Simulation summary

reaction Ti(CH3NCH2)(N(CH3)2)3* → Ti(N(CH3)2)3* + CH3NCH2* on Si-terminated TiSi(210) (axes b < c < a) by rev-vdW-DF2 (remark: this method missed its lab check; the barrier may be too low, as DFT didn't follow the whole path) → energy barrier for the surface reaction from the adsorbed initial state 0.58 eV
an N vacancy near the interface of Si3N4 on the polar faces of Al0.25Ga0.75N, 1.4 Å into the amorphous Si3N4 from interface 2, the N face, (000-1), of Al0.25Ga0.75N against Si3N4, total charge +2, reaction: H in the N vacancy → the vacancy + H on a nearby anion by r2SCAN + harmonic transition-state theory (remark: one path at one site in one model; only H's modes are counted; no tunnelling; not checked against measurements) → hydrogen/deuterium rate ratio of the forward reaction at 125 °C 2.7, hydrogen/deuterium rate ratio of the forward reaction at 400 °C 1.9, H/D KIE for the reverse step at 125 °C 5.1, H/D KIE for the reverse step at 400 °C 2.7
amorphous In-Zn-O with In:Zn = 1:5, O atom (bonded to 1 In and 3 Zn; 3.59 Å from the defect) at an O vacancy (charge 0; the missing O was bonded to 3 In and 2 Zn; nearest metals In at 1.5 Å, Zn at 2.2 Å, Zn at 2.3 Å, In at 2.6 Å and In at 2.6 Å) by HSE06 on r2SCAN geometries (remark: such values missed their lab check; a learned potential made the glass) → nuclear quadrupole coupling constant C_Q of ¹⁷O -3.07 MHz
gas-phase negative ion formation via e⁻ + HfCl₃ → HfCl₂⁻ + Cl by ωB97M-V//ωB97X-D3(BJ) (remark: not checked against measurements) → 0 K thermochemical threshold energy 3.79 eV
(Mg, Sb) co-doped rutile TiO₂ with 1 Mg and 2 Sb on Ti sites in 8 formula units, stress-free orthorhombic cell (Imm2), most stable ordering examined, axes of the rutile prototype with a ≤ b by GGA-PBEsol (remark: not checked against measurements; the cell is polar, so this may be a frozen ferroelectric's response; its symmetry isn't settled; undoped rutile TiO2 comes out much too soft; includes local shifts around the defects) → ionic polarization calculated from formal charges 5.3 μC/cm2
elemental silicon-I, O interstitial defect paired with Te at a substitutional site (Oᵢ–Te_{Si}), charge 0, atom: O with 2 Si at 1.60 to 1.63 Å, part of the defect by PBEsol ΔSCF on r2SCAN geometries (remark: such values missed their lab check; one k-point can split like atoms by about 0.3 eV; less sure, as charge may have moved towards the hole) → O 1s BE shift referenced to the O_i defect with charge 0 0.37 eV
CBrI₂ + I channel of gas-phase CBrI₃ dissociation by B2GP-PLYP-D3(BJ)//ωB97X-D3(BJ) (remark: not checked against measurements) → bond dissociation energy (BDE) at 0 K 1.68 eV
one Na atom on free-standing monolayer h-BN with a single B vacancy whose 3 rim atoms are replaced by O by r2SCAN+rVV10 (remark: this method missed its lab check) → Eb at the lowest-energy site, relative to the free atom (positive = bound) 0.47 eV, transition-state energy for penetration relative to the free atom 2.86 eV, lowest-energy-site energy with respect to bulk sodium 0.67 eV, transition-state energy for passing through the sheet, relative to bulk Na 3.99 eV, energy at the most stable site relative to an adatom on the pristine sheet -0.33 eV, transition-state energy for passing through the sheet, relative to an adatom on the pristine sheet 3.00 eV